Simulation summary

When the (100) surface of ScVB2 (Pmn21) (6.1 Å film) is calculated with PBEsol, the surface energy is 2.79 J/m2.